Computed values

r2SCAN run on clinopyroxene MgGeO3 in C2/c, Sc substituting for Mg (site 2 of 2), 1 in 8 finished: lattice parameter along the a axis = 9.637 Å, b = 8.959 Å, c-axis length = 5.224 Å, average nearest-neighbor distance at the 6-coordinate dopant site = 2.128 Å, volume change per atom = 2.102 %
HSE06+SOC run on InSiTe₃ in P3̄1m, trigonal, Be(Te), on 1 of 18 sublattice sites finished: theoretical largest gap near E_F = 0.504 eV, theoretical gap between the highest occupied and lowest unoccupied levels = 0.504 eV
r2SCAN run on Ca₂IrPd₃Sn₄ in P4̄m2, tetragonal, Sr(Ca), on 1 of 8 sublattice sites finished: electronic density of states near the Fermi level (within about 0.4 eV) = 0.440 states/eV per atom
r2SCAN run on Cu2NiAlTe4 in I-42m finished: density ρ = 5.865 g/cc, average nearest-neighbor distance ⟨d_NN⟩ = 2.513 Å, lattice parameter along the a axis = 5.885 Å, c-axis length = 11.82 Å, mean interatomic distance between copper and its 4 nearest neighbouring atoms = 2.548 Å, mean interatomic distance between nickel and its 4 nearest neighbouring atoms = 2.472 Å
r²SCAN+rVV10 run on KGeO₆I in P312, trigonal, (112̄0) surface, t_film = 5.0 Å finished: surface energy per unit area = 1.0 J/m2
DD-RSH-CAM run on RbAg₂FeV₂O₈ in P3̄, trigonal, neutral Feᵢ, 42-atom simulation cell (remark: not the ground state) finished: theoretical gap between the highest occupied and lowest unoccupied levels = 1.774 eV, total magnetic moment per cell = 17 μB, largest local spin magnetic moment μ_spin = 4.403 μB
PBEsol run on MgZrO3 in R-3 finished: cell volume per atom = 12 Å³ per atom
r2SCAN run on Al5AsTe3Se in Imm2 finished: cell volume per atom = 23 Å³ per atom